Computed values

We ran r2SCAN+rVV10 on the Pt(111)/w-Al0.67Sc0.33N(0001)/Pt(111) capacitor in short circuit (8 cation planes thick, ordered alloy with zigzag chains of the rarer cation, fcc Pt strained to fit the film, abrupt single-domain model, with Ru in place of the metal of the electrode's first plane at its top interface, polarized away from the top interface) (remark: not checked against measurements) and found that its average out-of-plane polar displacement of cations relative to anions in the bulk is 0.50 angstrom.